Computed values

| compound | space group | case | method | remark | formation enthalpy [eV] |
|---|---|---|---|---|---|
| Zr4NiCu | P4/mcc | neutral Cu vacancy, 24-atom cell, from the pure elements | GGA-PBEsol | - | 1.29 |
| VZr4C2N3 | Imm2 | neutral C antisite on the N site (site 3 of 3), pure-element reservoirs, 30-atom supercell | vdW-DF2 | doubtful: it includes the strain energy of another functional's geometry | 1.57 |